Compound & Space group & Case & Functional & Result \\
\hline
Cd$_2$SiTe$_4$ & I$\bar{4}$2m & temperature: 300, doping: 20 & DFT (r2SCAN) & Fermi surface complexity factor at room temperature for an electron concentration of 10²⁰ cm⁻³ 2.1; n-type PF_best/PF_worst at room temperature and the optimal doping for the best axis 5.5; N$_v$*K* for holes (p = 10²⁰ cm⁻³, T = 300 K) 2.0; ratio of the maximum p-type power factor along the best axis to the worst-axis power factor at the same carrier concentration and 300 K 1.2 \\
Pd$_3$Si & Pnma & temperature: 300, doping: 20 & DFT (r2SCAN) & Fermi surface complexity factor at room temperature for an electron concentration of 10²⁰ cm⁻³ 6.8; N$_v$*K* for holes (p = 10²⁰ cm⁻³, T = 300 K) 3.9; two-signed thermoelectric power at room temperature 0.0 uV/K \\
half-Heusler TiPdSn & - & temperature: 300, doping: 20 & DFT (r2SCAN) & Fermi surface complexity factor at room temperature for an electron concentration of 10²⁰ cm⁻³ 3.1; n-type PF_best/PF_worst at room temperature and the optimal doping for the best axis 1.0; N$_v$*K* for holes (p = 10²⁰ cm⁻³, T = 300 K) 2.9; ratio of the maximum p-type power factor along the best axis to the worst-axis power factor at the same carrier concentration and 300 K 1.0 \\
orthorhombic BaSi2 & Pnma & temperature: 300, doping: 20 & DFT (r2SCAN) & Fermi surface complexity factor at room temperature for an electron concentration of 10²⁰ cm⁻³ 2.9; n-type PF_best/PF_worst at room temperature and the optimal doping for the best axis 2.9; N$_v$*K* for holes (p = 10²⁰ cm⁻³, T = 300 K) 1.5; ratio of the maximum p-type power factor along the best axis to the worst-axis power factor at the same carrier concentration and 300 K 7.3 \\